[DFT (LDA)] IrWO4 (space group P21/c) (remark: doubtful: it includes the strain energy of another functional's geometry): E_f = -1.74 eV per atom
[PBE+D3] InGaP2 (space group Pmc21): E_f = -0.34 eV per atom
[DFT-PBEsol] ordered Mg0.25Cd0.75O (space group Amm2): E_f = -1.40 eV per atom
[PET-OMat-S (machine-learned potential)] ordered CoGe0.5Si0.5 (space group P21): E_f = -0.38 eV per atom